According to AM05, Y₂TaNbSe₈ [C2] (remark: doubtful: it includes the strain energy of another functional's geometry) has an energy of mixing from YNbSe4 and YTaSe4 in the C2/c structure of -0.174 meV/atom.